Simulation summary

crystal & symmetry & system & functional & calculated gap at face [eV] \\
\hline
Rb2Mn(SO4)2·6H2O & P2_1/c & (001)-oriented surface, terminated by H (out of OH2), with half a plane of H, OH (out of OH2) and 2 O beneath & r2SCAN+U & 4.17 \\